Computed values

compound, system, functional, remark, result
(2×1)-reconstructed Ge(100) surface with each dimer atom capped by a single H, "etch step (*Ge)GeH3 + *Ge-H → *Ge + *Ge + GeH4(g) (GeH4 leaving, with a neighbour's H; once the site has reacted with 2 H2), computational cell spanning 1.28 nm² in the surface plane", r2SCAN+rVV10, -, zero-point energy correction to the activation energy -0.06 eV
bare Ta(110) facet, "reaction Ni(CO)4 → Ni(CO)3* + CO* (dissociative adsorption), cell cross-section 1.23 nm² parallel to the surface", r2SCAN+rVV10, -, "d(Ni–C) at the TS (bond cleaved) 2.66 angstrom; lower bound on ν‡ (imaginary mode, absolute value) 56 cm-1"
the reaction Hf(HN(CH3)2)(N(CH3)2)3(NH)* → Hf(N(CH3)2)3(NH)* + HN(CH3)2* on Hf/N-terminated HfN(100), -, harmonic transition-state theory on optB88-vdW//rev-vdW-DF2, the same calculation in rev-vdW-DF2 missed its lab check on barriers; no saddle was found on the path, log₁₀ of the forward rate constant kf (s⁻¹) at 200 °C 7.3; log₁₀ of the forward rate constant kf (s⁻¹) at 300 °C 8.5; log₁₀ of the forward rate constant kf (s⁻¹) at 400 °C 9.3; base-10 logarithm of the per-site reverse rate constant in s⁻¹ at 300 °C and unit coverages 2.1
H3O⁺-mediated Si–O bond hydrolysis in Si(OH)2F–OSi(OH)3 (SiO2 cluster model) in aqueous solution, "1 additional explicit water molecule(s), etchant 1 mol/L, associative pathway", ωB97M-V/SMD//B3LYP-D4, "this method missed its lab check; no saddle was found, so a constrained structure stands in for it; in ωB97M-V/SMD it lies below a neighboring minimum, so is no barrier from that side; with so few waters the separated reactants lie too high, so the etchant seems too reactive", ΔG‡ of TS4 (Si–O bond scission) measured from the separated reactants at 25 °C 85.2 kJ mol⁻¹